amorphous-phase Ga2O3, Ga atom (bonded to 5 O and 1 H; to 4 O without the defect; 1.80 Å from the defect) at interstitial H (charge -1; as H on metal; nearest metals Ga at 1.7 Å, Ga at 1.8 Å, Ga at 2.6 Å, Ga at 2.9 Å and Ga at 3.2 Å) by LAK on r²SCAN geometries (remark: such values missed their lab check; a learned potential made the glass; usually not the lowest form at this charge) -> C_Q (e²qQ/h) of ⁷¹Ga -11.3 MHz
a 5-layer stack of MoSe2 in AbA BcB CaC BcB CaC stacking, sites lettered from the bottom, anions in capitals by DFT (LDA) (remark: not checked against measurements) -> unit-cell parameter frozen at the single-layer value 3.244 Å, out-of-plane potential difference (top minus bottom, in vacuum) -139.1 mV, out-of-plane 2D polarization (positive upward) -1.232 pC/m
vitreous Zr2Al2O7, reaction Zr-O + NH3 → Zr-NH2 + H-O of one molecule with one Zr-O bond, at one 2.17 Å bond picked for a low transition state, with the attacked Zr bonded to 7 O, and the leaving O to 1 Al and 2 Zr at angles of 99° and 138° to the bond by PBE0-D3(BJ) on r²SCAN+rVV10 geometries (remark: barely checked against measurements; a learned potential made the glass; probably about 0.2 eV too low, to judge by coupled cluster on molecules; the search is unsure in glasses with a metal; the attacked bond doesn't fully break) -> energy of the transition state with respect to the separated reactants (free molecule and glass) 0.91 eV, activation barrier ΔE‡ referenced to the molecule's most stable precursor state at the bond 1.24 eV
amorphous In-Zn oxide (In:Zn = 2:1), In atom (neighbours O at 2.01, 2.12, 2.34, 2.46 and 2.57 Å; H at 1.73 Å; nearest metal Zn at 3.09 Å; 1.73 Å from the defect) at interstitial H (charge -1; as H on metal; nearest metals In at 1.7 Å, Zn at 1.8 Å, In at 2.1 Å, In at 3.3 Å and In at 3.4 Å) by HSE06 ΔSCF on r²SCAN geometries (remark: not checked against measurements; a learned potential made the glass; usually not the lowest form at this charge; without the cell's charged background, about 0.2 eV higher per unit of positive charge) -> In 3d BE shift vs. mean In BE of the defect-free film -0.10 eV